compound	space group	case	theory	result
PtIr$_5$	Cmmm, #65	(100)-oriented surface, 3.8-Å-thick slab	r²SCAN	average distance from each atom to its closest neighbor 2.584 Å; extent of the slab's atomic coordinates along the surface normal 2.374 Å; minimum interatomic distance 2.557 Å
IrRu$_2$Sc$_3$	P4/mmm, #123	(110)-oriented surface, 6.7-Å-thick slab	r²SCAN	average distance from each atom to its closest neighbor 2.731 Å; extent of the slab's atomic coordinates along the surface normal 4.581 Å; minimum interatomic distance 2.698 Å
Al$_6$CuNiPt$_2$	Cm, #8	(010)-oriented surface, 6.2-Å-thick slab	r²SCAN	average distance from each atom to its closest neighbor 2.458 Å; extent of the slab's atomic coordinates along the surface normal 4.298 Å; minimum interatomic distance 2.354 Å
Pt$_4$BaSi$_4$	-	slab cut parallel to the (100) plane, film thickness ~13 Å, plane indexed on the ordered lattice, Pd replacing the outermost Pt atoms	GGA-PBEsol	average distance from each atom to its closest neighbor 2.486 Å; vertical height h between the lowest and highest atoms 11.35 Å; nearest-neighbour separation between a substitutional atom and the host film 2.329 Å